NiW₃(PO₄)₆ (space group P1) | r²SCAN+U | elastic tensor component C45 4.8 GPa | elastic tensor component C46 5.3 GPa | elastic tensor component C56 10.7 GPa
Co(IO₃)₂ (cobaltous iodate) (space group P2₁) | r2SCAN | elastic tensor component C44 30.4 GPa | elastic tensor component C55 30.9 GPa | elastic tensor component C66 19.5 GPa | elastic tensor component C15 1.2 GPa | elastic tensor component C25 -0.5 GPa | elastic tensor component C35 0.1 GPa
CaCoC (space group P2₁/c) | r2SCAN | elastic tensor component C46 -29.8 GPa
RbLuS₂ (space group R-3m) | r²SCAN+rVV10 | elastic tensor component C11 100 GPa | elastic tensor component C12 25.8 GPa | elastic tensor component C13 28.7 GPa | elastic tensor component C33 96.3 GPa | elastic tensor component C44 32.8 GPa | elastic tensor component C14 12.4 GPa